First-principles data

[PBEsol + Boltzmann transport with a constant mean free path] Au2ScAl in Fm-3m, r2SCAN structure (remark: the same calculation in r2SCAN missed its lab check): apparent carrier density from the size of the mean Hall coefficient at 295 K = 4.81 ×10²² cm⁻³, Hall mobility at 295 K per nm of mean free path = 1.27 cm²/(V s)